Calculated properties

formula, symmetry, system, theory, remark, result
amorphous Si3N4 with 4.3 NH2 and 4.3 NH per 100 Å² of surface, -, "reaction N-H* + Hf(OiPr)4 → N-Hf(OiPr)3* + iPrOH (Hf(OiPr)4 = tetraisopropoxohafnium) at a full inhibitor layer of acetic acid (bound by AcOH + NH2* → C2H3O2* + NH3; 4.3 per nm²), 1.16 nm² cell, gas at 10 Pa", transition-state theory on r2SCAN+rVV10, not checked against measurements; crowded by its periodic images; its edge-sharing tetrahedra may be unusually reactive; one patch of a glass that a learned potential made; the slab has a lower form; with estimated vibrations, "log10 of the net rate per site in s⁻¹, ignoring competing reactions (150 °C) -12.5; log10 of the net rate per site in s⁻¹, ignoring competing reactions (250 °C) -11.4; log10 of the net rate per site in s⁻¹, ignoring competing reactions (350 °C) -10.7"
ferroelectric orthorhombic HfO2, -, tantalum at an interstitial site (Ta_i), DD-RSH-CAM, "a lower state may be missing; spin-orbit coupling matters here, and is left out; less sure for a partly filled d or f shell; a charge may not be stable; this method missed its lab check", transition level above valence band (+3/+2) 4.25 eV; transition level below conduction band (+3/+2) 2.85 eV; transition level above valence band (+2/+1) 4.30 eV; transition level below conduction band (+2/+1) 2.80 eV
HBr* → Br* + H* on Br-precovered Mo(110) (6.2 Br atoms/nm²), -, 1.12 nm² cell, r2SCAN+rVV10//rev-vdW-DF2, the same calculation in rev-vdW-DF2 missed its lab check on clean surfaces' barriers; the saddle is mainly another motion than the bond's breaking, activation barrier from the adsorbed reactant 0.06 eV; reverse activation barrier from the separately adsorbed products 2.49 eV
single Ag atom on freestanding 1H-phase WS2 monolayer with two S vacancies on opposite faces at nearest sites, -, where it lands, r2SCAN+rVV10, this method missed its lab check, distance from the sheet's mid-plane 2.25 Å
TiSi2, Cmcm, "randomly placed Si atoms on Ti sites, 3.0 per 100 lattice sites, or 9% of the Ti sites, atoms at rest, averaged over directions", LDA + Kubo-Greenwood on PBEsol geometries, not checked against measurements; many defects may have changed form on relaxing, residual resistivity 92.1 μΩ cm; residual resistivity per defect concentration 30 μΩ cm per % of sites
"Ce-substituted Pca2₁ ZrO2, 18.8% of cation sites", -, "stress-free, one quasi-random Zr26Ce6O64 cell, single domain, axis 1 the long one and 3 along the polarization as counted from fluorite", PBEsol, not checked against measurements, piezoelectric constant e33 -1.27 C/m²; piezoelectric constant e31 -0.62 C/m²; piezoelectric constant e32 -1.33 C/m²; piezoelectric constant e15 -0.07 C/m²; piezoelectric constant e24 0.82 C/m²
fcc Rh(111)/TiN(001)/fcc Rh(111) junction with 6 atomic layers of rock-salt TiN, -, "listed from the bottom up, matched at 16:11:16 surface cells, strained by up to 1.6%, each crystal's close-packed rows turned from the last one's by 4° then 4°, the two leads twinned", r2SCAN, an idealized interface, net Bader charge per area of the lower Rh -3.2 e/nm²; net Bader charge per area of the TiN 5.4 e/nm²; net Bader charge per area of the upper Rh -2.2 e/nm²
gas-phase reaction Al(CH3)ClI → AlClI + CH3, -, -, r2SCAN+rVV10//PBE0-D3(BJ), not checked against measurements, reaction enthalpy at 298 K 314.3 kJ/mol
Rh, Fm-3m, Br migration by the interstitial mechanism, PBEsol + harmonic transition-state theory on rescaled r2SCAN geometries and vibrations, "not checked against measurements; the small cell strains the interstitial, raising its energy; the small cell strains the saddle, raising its energy; most of the impurity would be trapped at vacancies, so a measured diffusivity would be lower", log10 of the diffusivity in m²/s (100 °C) -25.0; log10 of the diffusivity in m²/s (400 °C) -16.4; log10 of the diffusivity in m²/s (800 °C) -12.4; activation energy of diffusion (Arrhenius slope at 400 °C) 1.43 eV; log10 of the diffusion prefactor D0 in m²/s (400 °C) -5.7
hexagonal ZnO (P63mc) with Si substituting for 2.78% of the Zn atoms (1.2×10²¹ cm⁻³), -, "periodic array of neutral dopants, at the undoped r2SCAN lattice, no spin-orbit coupling", TASK on r2SCAN geometries, the same calculation in HSE06 missed its lab check, rise of the absorption edge (undoped host with as many electrons in rigid bands) 1.836 eV; optical effective mass (undoped host with as many electrons in rigid bands) 0.543 m_e; unscreened plasma energy (undoped host with as many electrons in rigid bands) 2.44 eV
dried amorphous SiO2 surface exposing strained Si sites (free OH density 1.4 nm⁻²), -, "reaction SiMe3(NMe2) → SiMe3* + NMe2* (opening one of the surface's Si-O bonds; SiMe3(NMe2) = (dimethylamino)trimethylsilane), 1.45 nm² cell", ωB97M-V//r2SCAN+rVV10, not checked against measurements; one patch of a glass that a learned potential made; the slab has a lower form, reaction energy (from the separated reactants to the adsorbed products) -3.63 eV
elementary step CoH(PF3)3* → Co(PF3)3* + H* at the Co/Si-terminated (100) surface of CoSi, -, -, optB88-vdW//rev-vdW-DF2, the same calculation in rev-vdW-DF2 missed its lab check, activation barrier from the adsorbed reactant 0.25 eV
CuAu-I ordered InGaAs2, "P-4m2, no. 115", "diffusion of interstitial lithium, an ordered alloy, path: the lowest for long-range travel within one plane, charge +1", r2SCAN, a rival form or path lies close; not checked against measurements, lowest principal value of the saddle's elastic dipole less the ground state's orientation average (positive if it expands the crystal) -0.6 eV; middle principal value of the saddle's elastic dipole less the ground state's orientation average (positive if it expands the crystal) 1.1 eV; highest principal value of the saddle's elastic dipole less the ground state's orientation average (positive if it expands the crystal) 2.1 eV
Cu, Fm-3m, "cleavage through a sheet of Zn on Cu sites in the (111) plane, 4.52 Zn per nm² or 1 per 4 primitive cells of the plane, neutral cell, cut between atomic planes 2.06 Å apart", r2SCAN+rVV10 on r2SCAN geometries, not checked against measurements, "change in the rigid work of separation per Zn atom (from the pure crystal's) -0.26 eV; peak traction (in rigid separation, estimated at r2SCAN's peak opening) 22.8 GPa; relative change in the peak traction (from the pure crystal's, estimated at r2SCAN's peak opening) -5.3 %"
an O vacancy with added NH near the interface of amorphous SiO2 on amorphous InGaZnO4, -, 1.2 Å into the amorphous InGaZnO4 from interface 2, HISS, one site in one model; includes a wider rearrangement of the stack; a lower structure may be missing; not checked against measurements, binding energy (positive if bound) relative to a free NH radical (Fermi level at mid-gap of amorphous InGaZnO4) 2.80 eV
[ZrF3(H2O)5]⁺ dissolved in water, -, "distorted square antiprismatic, singlet", B3LYP-D4/C-PCM with no outer waters, -, shortest bond length from Zr to F 1.981 Å; longest bond length from Zr to F 1.996 Å; shortest bond length from Zr to water 2.309 Å; longest bond length from Zr to water 2.426 Å
amorphous In-Ga-Zn oxide (In:Ga:Zn = 3:2:1), -, "In atom (bonded to 6 O; 3.79 Å from the defect) at an O vacancy (charge 0; the missing O was bonded to 2 In and 1 Zn; nearest metals In at 1.6 Å, In at 2.3 Å, Ga at 2.8 Å, Zn at 2.9 Å and Ga at 3.4 Å)", r2SCAN, not checked against measurements; a learned potential made the glass; with the core hole its sign may differ, initial-state In 1s binding-energy shift (relative to its element's mean in the defect-free film) 0.15 eV; initial-state In 1s binding-energy shift (relative to the same atom without the defect) -0.10 eV
gas-phase reaction TaCl4Br → TaCl4 + Br, -, -, a collision-limit estimate on ωB97M(2)//PBE0-D3(BJ), not checked against measurements, log10 of an upper bound on the high-pressure rate constant in s⁻¹ (200 °C) -14.7; log10 of an upper bound on the high-pressure rate constant in s⁻¹ (300 °C) -9.2; log10 of an upper bound on the high-pressure rate constant in s⁻¹ (400 °C) -5.4
aqueous [PH(O)2-F]⁻, -, before any attack on the bond shown by the dash, ωB97M-V/SMD//B3LYP-D4, -, P-F Wiberg bond order (bond to the leaving group) 0.55; intrinsic atomic orbital charge on the central P 1.99 e; intrinsic atomic orbital charge on the leaving F -0.58 e; HOMO energy -10.501 eV; LUMO energy (may be a diffuse state) 1.275 eV
zinc blende AlAs, "F-43m, no. 216", "aluminum-site beryllium (BeAl), charge -1, Td symmetry, local vibrational mode: the only one, 3-fold degenerate", r2SCAN, -, share of the mode's kinetic energy (on the defect's Be) 0.87
gas-phase reaction Al(CH3CH(CH2)CH3)2(N(CH3)2) → AlH(CH3CH(CH2)CH3)(N(CH3)2) + CH3C(CH2)CH3, -, -, RPBE//PBE0-D3(BJ), the same calculation in ωB97M-V missed its lab check, reaction enthalpy at 298 K 54.3 kJ/mol
"Si(100)-(2×1) with coadsorbed NH2 and H (one pair per dimer, all NH2 along one edge of the dimer row)", -, "band of the N-H stretch of weakly hydrogen-bonded NH bonded to two Si (one mode per cell) at the reacting site after the step N-H* + SiMe3(NMe2) → N-SiMe3* + HNMe2, 1.2 nm² cell", PBEsol, not checked against measurements; the product may have lower forms, "infrared intensity (per cell, field normal to the surface) 0.7 km/mol"
Mo(C6H6)2 adsorbed on bare Ru(0001), -, "coverage 0.99 per nm², intact", r2SCAN+rVV10, "this method missed its lab check; partly dissociated, with a bond stretched by over 18%; at best metastable, as a reacted form is lower in r2SCAN+rVV10", adsorption energy (negative if bound) -3.22 eV
cobalt silicide (CoSi2), "Fm-3m, no. 225", "manganese impurity atoms dissolved, rich limits set by the pure elements or spontaneous vacancies, ignoring other compounds", optB86b-vdW on r2SCAN geometries, not checked against measurements, "equilibrium activation energy of diffusion as an interstitial, from its most stable site (Co-rich) 2.86 eV; equilibrium activation energy of diffusion as an interstitial, from its most stable site (Si-rich) 2.86 eV"